{"formula": "SrLuCuTe3 (strontium lutetium copper telluride)", "sg": "Cmcm", "xc": "HSE06", "enthalpy of formation [eV atom⁻¹]": -1.4}
{"formula": "Co2TeSe", "sg": "P-6m2", "xc": "r2SCAN+rVV10", "enthalpy of formation [eV atom⁻¹]": -0.1}
{"formula": "MgMn2Co", "sg": "P4/mmm", "xc": "PBE", "enthalpy of formation [eV atom⁻¹]": 0.3}
{"formula": "SrCuSi3 (strontium copper silicide)", "sg": "I4mm", "xc": "r2SCAN", "enthalpy of formation [eV atom⁻¹]": -0.3}
{"formula": "SrCaNb2O6 (strontium calcium niobium oxide)", "sg": "Pmn2_1", "xc": "r2SCAN", "enthalpy of formation [eV atom⁻¹]": -3.1}
{"formula": "CoFeO2", "sg": "P21/m", "xc": "r2SCAN", "enthalpy of formation [eV atom⁻¹]": -1.2}
{"formula": "Ta6Te2Se", "sg": "Pmmn", "xc": "r2SCAN+rVV10", "enthalpy of formation [eV atom⁻¹]": -0.3}
{"formula": "HoCoBS", "sg": "P4/nmm", "xc": "PBE", "enthalpy of formation [eV atom⁻¹]": -1.1}
{"formula": "RbAuSeO4", "sg": "P21/m", "xc": "r2SCAN+rVV10", "enthalpy of formation [eV atom⁻¹]": -0.9}
{"formula": "CsCuSe (cesium copper selenide)", "sg": "P4/nmm", "xc": "r2SCAN", "enthalpy of formation [eV atom⁻¹]": -0.7}
{"formula": "MnNiP (manganese nickel phosphide)", "sg": "P4/nmm", "xc": "PBE", "enthalpy of formation [eV atom⁻¹]": -0.5}
{"formula": "Sr2MgF6", "sg": "P-3m1", "xc": "HSE06", "enthalpy of formation [eV atom⁻¹]": -3.9}
{"formula": "NaSmVO4 (sodium samarium vanadium oxide)", "sg": "P-42_1m", "xc": "r2SCAN+U", "enthalpy of formation [eV atom⁻¹]": -2.9}
{"formula": "Cs3Tl2Cl5 (cesium thallium chloride)", "sg": "P4/mmm", "xc": "r2SCAN+rVV10", "enthalpy of formation [eV atom⁻¹]": -1.9}
{"formula": "Cs2TlNbTe4 (cesium thallium niobium telluride)", "sg": "Fddd", "xc": "r2SCAN+rVV10", "enthalpy of formation [eV atom⁻¹]": -0.8}
{"formula": "intermetallic LaPt3Be2", "sg": "P6/mmm", "xc": "r2SCAN", "enthalpy of formation [eV atom⁻¹]": -1.0}
{"formula": "Lu2MnGa6", "sg": "Fm-3m", "xc": "PBE", "enthalpy of formation [eV atom⁻¹]": -0.4}
{"formula": "Nb6Ni16Si7", "sg": "Fm-3m", "xc": "r2SCAN", "enthalpy of formation [eV atom⁻¹]": -0.6}
{"formula": "CaCdS2 (calcium cadmium sulfide)", "sg": "P3m1", "xc": "r2SCAN", "enthalpy of formation [eV atom⁻¹]": -1.5}
{"formula": "RhPd4Zn5", "sg": "P4/m", "case": "no spin", "xc": "r2SCAN", "enthalpy of formation [eV atom⁻¹]": -0.6}
{"formula": "Mg2NaNSe", "sg": "P4/mmm", "xc": "r2SCANh", "enthalpy of formation [eV atom⁻¹]": -0.9}
{"formula": "intermetallic Hf3Ni2PtSn3", "sg": "Imm2", "xc": "r2SCAN", "enthalpy of formation [eV atom⁻¹]": -0.8}
{"formula": "NpCoC2 (neptunium cobalt carbide)", "sg": "P4/nmm", "xc": "r2SCAN", "enthalpy of formation [eV atom⁻¹]": -0.1}
{"formula": "CaLaNi2C4 (calcium lanthanum nickel carbide)", "sg": "Amm2", "xc": "r2SCAN", "enthalpy of formation [eV atom⁻¹]": -0.3}